Calculated properties

AgGaC in F-43m by PBEsol => mean density of states in a window of roughly ±0.2 eV centred on E_F 0.187 states/eV per atom, average Fermi velocity 6.333 10⁵ m/s
orthorhombic intermetallic MnFePtPd in Pmmm by SevenNet-0 (machine-learned potential) => V/N 14 Å3/atom
tetragonal ordered SnSe₀.₅Te₀.₅ in P4/mmm, +0.75% biaxial strain in the (100) plane by r²SCAN+rVV10 => V/N 30 Å3/atom
AlTiNbO6 in P42nm, +1% uniaxial strain along [110] by MACE-MPA-0 (machine-learned potential) => strain energy E_s 1.137 meV/atom, applied uniaxial stress (σ > 0 for tension) 3.393 GPa
Pb4SSe2Te in Pm by rev-vdW-DF2 => crystallographic density D_x 7.834 g/cm3, mean nearest-neighbour distance 2.986 angstrom, unit-cell parameter a 4.431 angstrom, lattice parameter b 4.391 angstrom, lattice parameter c 12.49 angstrom, β (conventional cell) 90.24 deg
monoclinic Ba₂SnGeF₁₂ in C2/m by PBEsol => calculated electronic band gap 5.3 eV
cubic zinc monoselenide, +2% biaxial strain in the (001) plane by GW (G0W0 from PBE) => calculated electronic band gap 2.2 eV; vs observed: ZnSe (F-43m): band gap = 2.7 eV (p-type)
monoclinic BaBiO3 in C2/m, +2.4% biaxial strain in the (010) plane, other dimensions held by r²SCAN => mean nearest-neighbour distance 2.300 angstrom, shortest O–neighbor distance in the first coordination shell 2.154 angstrom, longest O bond length in the first coordination shell 2.365 angstrom